Within r²SCAN, WCu₅ in R32 is found to have a volume per atom of 12.4 Å³ per atom.
Within PBEsol, Hg₅STe₄ in Imm2 is found to have a lowest zone-centre optic mode frequency (negative when imaginary) of 18.28 cm⁻¹, an isotropic average of the lattice thermal conductivity tensor at room temperature of 0.789 W/(m·K) and a directionally averaged lattice thermal conductivity at room temperature without isotope scattering of 0.790 W/(m·K).
MgSeO4 in I-4 (+0.75% biaxial strain in the (001) plane) was studied in HSE06, where its calculated electronic band gap equals 6.29 eV.
Sb2OSTe in C2/m was studied in SevenNet-0+D3(BJ) (machine-learned potential), where its volume per atom equals 23.8 Å³ per atom.
Within HSE12s, Lu₄SnC₂Sb in P6̄m2 is found to have a volume per atom of 20.7 Å³ per atom.
Within vdW-DF2, Ba₂CdSbO₆ in Fm3̄m is found to have a lowest zone-centre optic mode frequency (negative when imaginary) of -88.43 cm⁻¹.
CoAg₄Sn in C2/m was studied in PBEsol+SOC, where its density of states within about 0.2 eV of the Fermi energy equals 0.731 states/eV per atom, its max. atomic spin moment m_s equals 1.558 μ_B and its largest magnitude of the atomic orbital moment μ_L equals 0.173 μ_B.
Mg2Au3Zn3 in Amm2 was studied in r2SCAN+SOC, where its density of states within about 0.2 eV of the Fermi energy equals 0.222 states/eV per atom.